formula & symmetry & functional & G [GPa] & Young's modulus [GPa] & expt. \\
\hline
SmAuGa & Pnma & DFT-r2SCAN & 48 & 123 & - \\
Ru$_3$Si & P4/mmm & DFT-r2SCAN & 183 & 458 & - \\
B20 PtAl & P213 & DFT-r2SCAN & 84 & 220 & - \\
BiGaTeO$_6$ & P312 & DFT-PBEsol & 64 & 168 & - \\
ruthenium trioxide & P6$_3$22 & DFT-r2SCAN & 116 & 286 & - \\
titanium disulfide & P$\bar{3}$m1 & DFT-r2SCAN & 24 & 57 & - \\
Sc$_4$FeAl$_3$ & Im$\bar{3}$m & DFT-r2SCAN & 55 & 134 & - \\
DyFe2Si2 & I4/mmm & DFT-r2SCAN & 72 & 183 & - \\
Fe$_2$Co$_2$Ge & R$\bar{3}$m & DFT-r2SCAN & 89 & 229 & - \\
ordered Hf$_{0.25}$Ti$_{0.75}$ & P6$_3$/mmc & DFT-r2SCAN & 53 & 137 & - \\
scandium chromite & R3c & r2SCAN+U & 98 & 254 & - \\
LaZnSbO & P4/nmm & DFT-r2SCAN & 27 & 72 & - \\
ScAlO3 perovskite & Pnma & r2SCAN+rVV10 & 134 & 338 & shear modulus = 140 GPa (perovskite, isotropic aggregate value) \\
Sr$_2$TaVO$_6$ & I4/m & r2SCAN+U & 97 & 246 & - \\
ordered Mg$_2$In$_{2.5}$Ga$_{0.5}$ & P$\bar{1}$ & DFT-r2SCAN & 16 & 43 & - \\
ZrGeTe$_4$ & Cmc2$_1$ & r2SCAN+rVV10 & 20 & 49 & - \\